First-principles data

| formula | case | method | remark | result |
|---|---|---|---|---|
| polar orthorhombic (Pca21) Hf0.5Zr0.5O2 with Si on 3.12% of the cation sites | stress-free, one quasi-random Zr16Hf15SiO64 cell, uniform polarization reversal with the polar and spacer layers swapping roles | HSE06 on r2SCAN+rVV10 geometries | another path to the same state is lower | calculated band gap Eg (at the transition state) 6.00 eV |
| formation of cyclo[C(CH3)CH2CH2CH2CH2CH2]* and H* from cyclo[CH(CH3)CH2CH2CH2CH2CH2]* on the Mo(110) facet | - | optB88-vdW//rev-vdW-DF2 | not checked against measurements | energy change of the surface reaction, each species adsorbed on its own 0.12 eV |
| α-cristobalite SiO2(101) with 4.9 Si-H per nm² | HfCl4 adsorbed, 1.63 nm² cell | transition-state theory on ωB97M-V//r2SCAN+rVV10 | not checked against measurements | log10 of the molecular desorption rate constant in s⁻¹ at 150 °C 12.2; log10 of the molecular desorption rate constant in s⁻¹ at 250 °C 13.0 |
| TiN(111), with a full layer of O in the places of the next N, after adsorbing 6.5 Cl per nm² | cell area 0.93 nm² | r2SCAN+rVV10 | a rebuilt layer, which a real surface needn't reach; from a provisional projection | mean Cl-Ti ICOHP for added chlorine bonded to 1 Ti -5.00 eV; mean chlorine–titanium bond order (ICOBI) for added chlorine bound to 1 Ti 1.08 |
| hydroxylated wurtzite ZnO(0001) with 5.6 bridging OH per nm², in which 1.8 OH per nm² have been swapped for Cl | removal of one surface atom as ZnCl2(g), cell area 1.08 nm² | r2SCAN+rVV10 | not checked against measurements; a rebuilt layer, which a real surface needn't reach; an upper bound; the polar slab has an unscreened field | lowest-energy removal cost among the sites examined, any ligands taken off the surface 4.96 eV |
| the reaction N(CH3)2* + N2H4* → HN(CH3)2* + NH2NH* on Mo/N-terminated β-Mo2N(001) | - | rev-vdW-DF2 | - | d(N–H) at the transition state for the bond being cleaved 1.20 Å; transition-state N–H distance for the bond being formed 1.44 Å; modulus of the imaginary harmonic frequency of the transition structure on a rigid slab 504 cm^-1; transition-state net Bader charge of the adsorbate -0.49 e |
| T-phase (P42/nmc) Hf0.5Zr0.5O2 (112) film with 8 layers of metal ions and vacuum on both sides | (hkl) in the 3.6 × 3.6 × 5.2 Å cell setting, Hf/Zr ordered in alternate planes, 1×2 in-plane supercell, no adsorbates | r2SCAN+rVV10 | this method missed its lab check; the film left that phase as it relaxed, and what it became depends on the search | percent change in the distance between cation planes 1 and 2 with respect to the bulk (counting inward from each surface and averaging the two) -28.1 %; percent change in the distance between cation planes 2 and 3 with respect to the bulk (counting inward from each surface and averaging the two) 22.9 %; percent change in the distance between cation planes 3 and 4 with respect to the bulk (counting inward from each surface and averaging the two) -17.6 %; percent change in the distance between cation planes 4 and 5 with respect to the bulk (counting inward from each surface and averaging the two) 17.6 % |
| InGaZnO4 (amorphous) | In atom (with a share of the trapped electrons; neighbours O at 2.17, 2.21, 2.25 and 2.27 Å; nearest metal Ga at 2.74 Å; 1.7 Å from the defect) at an O vacancy (charge 0; the missing O was bonded to 1 In, 1 Ga and 2 Zn; nearest metals In at 1.7 Å, Ga at 1.7 Å, Zn at 2.4 Å, Zn at 2.8 Å and In at 3.6 Å) | r2SCAN | such values missed their lab check, which had only other elements; a learned potential made the glass | ¹¹⁵In quadrupole coupling C_Q (eQV_zz/h) 146 MHz; ηQ 0.59 |